DFT results

When CoPtNi<sub>2</sub>Si<sub>4</sub> (Pm, #6) is calculated with GFN1-xTB (tight binding) (remark: doubtful: it relaxed to a cell whose proportions differ from the given one's by over 8%), the volume is 14.0 Å³/atom.